First-principles data

Calculations on a single Tl atom inserted into an organosilicate glass network (SiCOH) with a 2:3 ratio of methyl groups to Si atoms (charge +1, mean over cells' lowest sites) with DFT (r2SCAN) (remark: this method missed its lab check; the glass is a bond-switching model) yield a nearest-neighbour distance from Tl of 2.76 Å.